First-principles data

Zr3Nb2CN4 (Cm), Hf at the Nb position (next to 3 C and 3 N), 1 in every 6 substituted by DFT (PBEsol) → substitution energy -1.1 eV
chalcopyrite MgGeAs2, Ta at the Ge position, 1 in every 8 substituted by optB88-vdW (remark: doubtful: it includes the strain energy of another functional's geometry) → substitution energy 0.8 eV
V3Cr3Ge2 (R32), (10-10) surface, 7.5 Å film by r2SCAN meta-GGA → surface energy 2.8 J/m²
Ba6Au3SbAs2 (Immm) by optB88-vdW → formation energy -1.1 eV per atom
Hf2Cu2GeSiBiSb (I212121) by MS-PBEl → density of states within about 0.4 eV of the Fermi level 0.273 states/eV per atom
MgSO4 (I41/amd), (110) surface, 4.7 Å film by r2SCAN meta-GGA → ionization energy 8.3 eV
Ga4AlSb5 (I-4), neutral missing Sb atom (next to 4 Ga), supercell size: 30 atoms by HSE06 hybrid DFT → theoretical widest gap near the Fermi level 0.588 eV, theoretical gap between filled and empty levels 0.000 eV; vs measured: Al0.2Ga0.8Sb (alloy, F-43m): band gap 0.94 eV (300 K, cast ingot, p-type 8.6e17 to 2.8e18 cm-3, optical)
La3CoGa3Ge2 (P31m), neutral Ge vacancy, 27-atom cell, from the pure elements by DFT (PBEsol) → formation energy 1.6 eV
MnCoPdNi (P42/mmc), neutral Mn on the Co site, 32-atom simulation cell, with respect to the elemental phases by DFT (PBEsol) → formation energy 0.2 eV
Al2C (P63/mmc), neutral missing C atom, supercell of 54 atoms, under carbon-rich conditions by SCAN+rVV10 (remark: doubtful: it includes the strain energy of another functional's geometry) → formation energy 2.4 eV
Ta2NbIn2Se6 (C2), Pb substituting for Ta, 1 in 6 by HSE06 hybrid DFT (remark: doubtful: the cells may differ in a second way, such as a distortion that only some of them made, so their differences needn't come from the stated change) → substitution energy 3.6 eV
In3NAsSb (Cm), (010) facet, 8.2 Å thick film by PET-OMat-S (machine-learned potential) → surface energy 0.3 J/m²